First-principles data

non-crystalline Hf-Si-O-N (cation ratio Hf:Si = 87:13, N/(N+O) = 0.07) | r²SCAN with HSE06's shift (remark: a learned potential made the glass) | calculated Tauc gap: 4.79 eV | refractive index (633 nm): 2.081
non-crystalline Al-B-O-N (cation ratio Al:B = 51:49, N/(N+O) = 0.32) | r²SCAN with HSE06's shift (remark: a learned potential made the glass) | calculated Tauc gap: 5.06 eV | refractive index (633 nm): 1.738
amorphous Sb25Ge8Te40S27 | r²SCAN with HSE06's shift (remark: a learned potential made the glass; this method failed a lab check: Tauc gap, between like materials) | calculated Tauc gap: 0.939 eV
non-crystalline Hf-La-Zr-O-N (cation ratio Hf:La:Zr = 40:36:24, N/(N+O) = 0.5) | r²SCAN with HSE06's shift (remark: a learned potential made the glass) | calculated Tauc gap: 3.06 eV | refractive index (633 nm): 2.483
non-crystalline Ge–Te–Se–S (38 at.% Ge, 25 at.% Te, 23 at.% Se and 14 at.% S) | r²SCAN with HSE06's shift (remark: a learned potential made the glass; this method failed a lab check: Tauc gap, between like materials) | calculated Tauc gap: 0.770 eV
amorphous Si90Ge10 oxide | r²SCAN with HSE06's shift (remark: a learned potential made the glass) | calculated Tauc gap: 6.73 eV | refractive index (633 nm): 1.463
non-crystalline SiPCaOx (Si:P:Ca = 57:30:13) | r²SCAN with HSE06's shift (remark: a learned potential made the glass) | calculated Tauc gap: 7.35 eV | refractive index (633 nm): 1.483
non-crystalline Ge–As–Te–Se (21 at.% Ge, 21 at.% As, 28 at.% Te and 30 at.% Se) | r²SCAN with HSE06's shift (remark: a learned potential made the glass; this method failed a lab check: Tauc gap, between like materials) | calculated Tauc gap: 1.00 eV
non-crystalline Hf-Al-La-Zr-O-N (cation ratio Hf:Al:La:Zr = 46:26:15:13, N/(N+O) = 0.34) | r²SCAN with HSE06's shift (remark: a learned potential made the glass) | calculated Tauc gap: 3.75 eV | refractive index (633 nm): 2.235
non-crystalline AlBSiOx (Al:B:Si = 37:37:26) | r²SCAN with HSE06's shift (remark: a learned potential made the glass) | calculated Tauc gap: 6.80 eV | refractive index (633 nm): 1.528
amorphous Al79Ba21 oxide | r²SCAN with HSE06's shift (remark: a learned potential made the glass) | calculated Tauc gap: 5.43 eV | refractive index (633 nm): 1.682
non-crystalline zirconium hafnium germanium oxide (Hf/(Zr+Hf+Ge) = 0.26, Ge/(Zr+Hf+Ge) = 0.11) | r²SCAN with HSE06's shift (remark: a learned potential made the glass) | calculated Tauc gap: 5.17 eV | refractive index (633 nm): 2.127